r²SCAN predicts that Ta_i in bixbyite La2O3 has a Bader charge on Ta for defect charge state q = -1 of 0.75 e.